Computed values

Formula, Case, Theory, Remark, Result
substitutional niobium on an ruthenium site in a-Ru72B28, mean over sites, RPBE on r2SCAN geometries, not checked against measurements; a learned potential made the glass; some hops differ from the host atom's; only 2 sites gave a value; sites were chosen for an easy hop of the host's atom, "Eb(solute–V_Ru), neighbouring pair, positive for attraction 0.21 eV"
"hydroxylated α-Al2O3 substrate, (0001) face, bridging OH site density 15.3 nm⁻²", "reaction O-H* + SbCl3 → O-SbCl2* + HCl (first ligand exchange), 1.37 nm² cell", transition-state theory on RPBE//r2SCAN+rVV10, r2SCAN+rVV10 missed its lab check on barriers; a higher saddle may lie on the way, "base-10 logarithm of the per-site rate (s⁻¹, per free site) of barrier crossing from the gas at 1 Torr and 100 °C -13.2; base-10 logarithm of the per-site rate (s⁻¹, per free site) of barrier crossing from the gas at 1 Torr and 200 °C -10.2; base-10 logarithm of the per-site rate (s⁻¹, per free site) of barrier crossing from the gas at 1 Torr and 300 °C -8.2; base-10 logarithm of the per-site rate (s⁻¹, per free site) of barrier crossing from the gas at 1 Torr and 400 °C -6.8"
galena (PbS), As_Pb defect, DD-RSH-CAM + a hydrogenic model with r2SCAN's band mass, "spin-orbit coupling matters here, and is left out; this method missed its lab check", (+1/0) level relative to the valence band maximum 0.59 eV; (+1/0) level's depth below the conduction band minimum 0.00 eV
phosphorus replacing a dangling-bond silicon atom back-bonded to three silicon atoms close to the Si(001)–Si2N2O interface, 1.0 Å into the Si from interface 2, HISS, one site in one model; shallow levels aren't counted, single stable charge state over the full range of EF in the Si gap 0.00 e